DFT results

1. non-crystalline 77.3ZnO-22.7In2O3 (mol%): r2SCAN+rVV10 (remark: a learned potential made the glass) harmonic heat capacity (100 K) 0.205 J/(g K), harmonic heat capacity (150 K) 0.289 J/(g K), harmonic heat capacity (200 K) 0.352 J/(g K), harmonic heat capacity (250 K) 0.397 J/(g K), harmonic heat capacity (300 K) 0.428 J/(g K), harmonic heat capacity (400 K) 0.467 J/(g K)